First-principles data

Compound & Space group & Method & Result \\
\hline
CaZnUO5 & Pmmn & r²SCAN & crystallographic density Dx 6.95 g/cm^3; energy relative to competing phases 110 meV atom⁻¹; E_coh per atom 5.81 eV/atom \\
YNbO3 & Pnma & r²SCAN & maximum atomic magnetic moment μ_max 0.68 μ_B; magnetisation μ0M 0.00 T; FM stabilisation energy against the most favourable competing order -120 meV per magnetic atom \\